DFT results

Q: What does RPBE ΔSCF on r2SCAN+rVV10 geometries give for a C atom (in C8H24N4Ta; bonded to 3 H and N; one of 8 alike) of reacted Ta(NMe2)5 (split into C8H24N4Ta (on Ru) and C2H6N (on Ru)) on pristine ruthenium (0001) substrate (coverage 0.99 × 10¹⁴ cm⁻²) (remark: not checked against measurements; other products may be lower)?
A: The C 1s XPS chemical shift vs. C bonded to 3 H and N in gas-phase Ta[N(CH3)2]5 (adsorbate-free surface work function added) is -0.11 eV.